Calculated properties

O at an interstitial site in low-density amorphous InGaZnO₄, ρ = 5.24 g cm⁻³, at a site where it rests at charge 0 as a peroxide ion, with O bonded to Ga at 1.94 Å, Ga at 1.97 Å, and O bonded to Zn at 1.97 Å, In at 2.34 Å, Fermi level at the conduction band minimum, against ½O2; HISS (remark: a learned potential made the glass; not checked against measurements, and a related check on crystals missed; one site in one model); energy required to form the defect in charge state 0 0.92 eV